DFT results

We ran LAK on r²SCAN geometries on an In atom (bonded to 5 O; to 6 O without the defect; 2.50 Å from the defect) at an O vacancy holding two H (charge +2; as one H on metal and a hydroxyl; the missing O was bonded to 2 In, 1 Ga and 1 Zn; nearest metals Zn at 2.0 Å, Ga at 2.1 Å, In at 2.5 Å, In at 2.9 Å and Ga at 3.2 Å) in amorphous indium gallium zinc oxide with an atomic ratio of In:Ga:Zn = 1:2:1 (remark: such values missed their lab check, which had only other elements; a learned potential made the glass) and found that its quadrupole coupling C_Q of ¹¹⁵In is -420 MHz. We ran HSE06 on r²SCAN geometries on an In atom (bonded to 6 O; 3.39 Å from the defect) at an O vacancy holding one H (charge -1; as H on metal; the missing O was bonded to 2 Ga and 1 Zn; nearest metals Ga at 1.4 Å, Ga at 1.4 Å, Zn at 1.9 Å, Ga at 3.8 Å and In at 3.8 Å) in amorphous InGaZnO4 of low density (5.24 g/cm³) (remark: such values missed their lab check, which had only other elements; a learned potential made the glass; metals trap two of the electrons, and in HSE06 such forms are almost never as stable as charge +1) and found that its quadrupole coupling C_Q of ¹¹⁵In is -134 MHz. We ran DFT (r2SCAN) on an In atom (bonded to 5 O; to 6 O without the defect; 2.54 Å from the defect) at an O vacancy (charge 0; the missing O was bonded to 4 In; nearest metals In at 1.6 Å, In at 1.8 Å, In at 2.2 Å, In at 2.5 Å and In at 3.6 Å) in amorphous-phase In2O3 (remark: such values missed their lab check, which had only other elements; a learned potential made the glass) and found that its quadrupole coupling C_Q of ¹¹⁵In is 238 MHz and its field-gradient asymmetry η is 0.24. We ran HSE06 on r²SCAN geometries on an In atom (bonded to 5 O at 2.05 to 2.22 Å) in amorphous indium gallium zinc oxide with an atomic ratio of In:Ga:Zn = 5:1:3 (non-defective cell, melt-quench realization 4) (remark: such values missed their lab check, which had only other elements; a learned potential made the glass) and found that its quadrupole coupling C_Q of ¹¹⁵In is 184 MHz.